An N atom (in H6NSi3; bonded to 3 Si) of reacted trisilylamine (split into H6NSi3 (on N and Si) and 3 × H (on Si)) on clean (0001) surface of β-Si3N4 (adsorbed at a surface density of 0.67 × 10¹⁴ per cm²) was studied in HSE06 ΔSCF on r²SCAN+rVV10 geometries (remark: its lab check passed, but had no case like this; the surface is metastable, as it has a lower form; other products may be lower), where its N 1s core ionization energy (relative to the vacuum level of the surface with no adsorbate, calibrated using one experimental peak) equals 404.16 eV and its nitrogen 1s core-electron binding energy shift (ΔCEBE) from the same level in the substrate equals 1.50 eV.
A surface N atom (bonded to 5 Ti, and to Ga of the adsorbate; level with the adsorbate-free surface's top heavy atom) beside the adsorbed product of the step GaEt3 → GaEt2* + Et* on pristine TiN (100) facet (adsorbed at a surface density of 0.86 × 10¹⁴ per cm²) was studied in PBEsol ΔSCF on r²SCAN+rVV10 geometries (remark: its lab check passed, but had no case like this; the product may have lower forms), where its N 1s binding energy (referenced to the Fermi level, calibrated to one measured line) equals 397.24 eV and its nitrogen 1s core-electron binding energy shift (ΔCEBE) from the same level in the substrate equals -0.19 eV.